First-principles data

reactant complex of the gas-phase ligand exchange Ir(EtCp)(cod) + AlCl3 → Ir(cod)Cl + Al(EtCp)Cl2, singlet; cod: 1,5-cyclooctadiene by ωB97X-D3(BJ) -> molar entropy at 298 K and 1 bar referenced to the isolated reactants -178.9 J/(mol K), carbon–aluminum interatomic distance (shorter additional reactant–reactant bond) 2.23 Å, C–Al Mayer bond order (shorter extra bond linking the reactants) 0.40, r(C-Al) for the longer additional inter-reactant bond 2.60 Å, C–Al Mayer bond order (longer extra bond linking the reactants) 0.16, r_H–Al (extra reactant–reactant bond) 2.02 Å
c-silicon, (Mn_{i} + Au_{Si}) complex, charge 0, spin 2, about Cs symmetry, nucleus: Si with 4 Si at 2.32 to 2.43 Å and 1 Mn at 2.50 Å, 2.5 Å from the atom with the most spin by DFT-HSE06 (remark: sensitive to the k-mesh; the isotropic part lacks core polarization) -> isotropic part of the ²⁹Si hyperfine tensor 4.45 MHz, A_dip(²⁹Si) (A∥ = A_iso + 2A_dip) 1.25 MHz
aqueous species Ce(C6H6O7)(H2O)6⁺, capped square antiprismatic, doublet, ligand bound by 1 alcohol OH and 2 carboxyl O, protonated at carboxyl O and coordinated alcohol O; ligand, in any protonation state: citrate by B3LYP-D4/C-PCM with no outer waters -> O–H distance for the bond involving the most positive hydrogen atom 0.978 Å, zero-point energy 712.7 kJ/mol, coordination number of Ce 9
ordered Hf0.5Zr0.5O2 in #7, (Vac_{O} + Mg_{Hf}) complex, O site, 2 Hf + 1 Zr neighbours at a mean 2.11 Å, net moment 1 μB at charge -1 and 0 μB at charge -2, metastable form at charge -2 by r²SCAN + one-dimensional multiphonon theory with HSE06 coupling (remark: such values missed their lab check badly, and real capture can be far faster) -> direct nonradiative multiphonon electron capture cross section at T = 300 K, initial charge state -1 9.6e-17 cm²